| Crystal | Symmetry | Case | Functional | Remark | Surface energy [J/m²] |
|---|---|---|---|---|---|
| intermetallic CoCu2 | P2/m, no. 10 | (001) surface plane, film thickness 12.3 Å | HSE06 | doubtful: it includes the strain energy of another functional's geometry | 1.70 |
| intermetallic Rh4Pt5Zn | P4/mmm, no. 123 | (101) surface plane, film thickness 8.1 Å | MACE-MPA-0 (machine-learned potential) | - | 1.96 |
| Ba8Au2P (barium gold phosphide) | C2/m, no. 12 | (100) surface plane, film thickness 19.9 Å | PBEsol | - | 0.28 |
| MoCr2 | P63/mmc | (10-10) surface, 4.1 Å film | HSE06 | doubtful: it includes the strain energy of another functional's geometry | 3.25 |
| Pd2NiTe6 (palladium nickel telluride) | C2/m, no. 12 | (010) surface plane, film thickness 4.0 Å | PBEsol | - | 0.47 |
| Sc5Ag4Al | P4/mmm | (110) surface, 4.8 Å film | PBEsol | - | 1.33 |
| intermetallic Au5Cu3 | P4/mmm, no. 123 | (110) surface plane, film thickness 10.0 Å | MACE-MPA-0 (machine-learned potential) | - | 0.97 |
| CeTi2O6 (cerium titanium oxide) | P-31m, no. 162 | (11-20) surface plane, film thickness 7.6 Å | MACE-MPA-0 (machine-learned potential) | - | 0.86 |